At the ΔSCF r2SCAN with transition dipole from the orbitals level, OV⁰ with C at a back site in 3C-SiC strained by (−1%, −1%, +1%) shows a radiative decay time of 23.0 ns.

According to r2SCAN ΔSCF energy and orbital transition dipole, with a fixed refractive index, h-BN strained by (+2%, +2%) with C substituting for B at (0,0) and for N at (-1,-2) has a radiative decay time of 15.6 ns.

At the ΔSCF r2SCAN with transition dipole from the orbitals level, NV⁻ in diamond at (−0.8, −0.8, −0.4)% strain shows a radiative decay time of 19.4 ns.